DFT results

PBEsol on rescaled r2SCAN geometries run on an extra O atom in amorphous Cu50Ta50, mean over cells, without zero-point energy (remark: not checked against measurements; the glass itself settled at a site, which makes this unsure; a most stable site has a host atom moved to another place, and a lower one may have been missed; for H in metallic glasses such barriers are mostly above the measured ones; a learned potential made the glass) finished: activation energy of the diffusion coefficient = 1.85 eV
r2SCAN run on additional C atom in a-Ti35Si22N43, single supercell, highest saddle of the minimax percolating path, d(Si) = 1.79, 1.94 Å, d(Ti) = 1.94 Å, ZPE-uncorrected (remark: not checked against measurements; a site's energy may be too low, if the glass itself settled; a most stable site has a host atom moved to another place, and a lower one may have been missed; for H in metallic glasses such barriers are mostly above the measured ones; a learned potential made the glass) finished: activation energy of the diffusion coefficient = 2.86 eV
RPBE on rescaled r2SCAN geometries run on additional F atom in a-W64B20N16, single cell, highest saddle of the easiest percolating path, local environment W(2.02), W(2.07), W(2.31), W(2.41) Å, no ZPE (remark: not checked against measurements; a cell of the glass isn't fully settled; the settled glass's own saddles weren't calculated, which makes the barrier unsure; a most stable site has a host atom moved to another place, and a lower one may have been missed; an unconverged hop may be higher; for H in metallic glasses such barriers are mostly above the measured ones; a learned potential made the glass) finished: activation energy of the diffusion coefficient = 2.74 eV
r2SCAN run on additional F atom in a-Ti47N33O20, single cell, highest saddle point on the lowest-barrier percolation path, Ti neighbors at 1.93, 1.98 and 2.41 Å, no ZPE correction (remark: not checked against measurements; a site's energy may be too low, if the glass itself settled; a most stable site has a host atom moved to another place, and a lower one may have been missed; for H in metallic glasses such barriers are mostly above the measured ones; a learned potential made the glass) finished: activation energy of the diffusion coefficient = 2.43 eV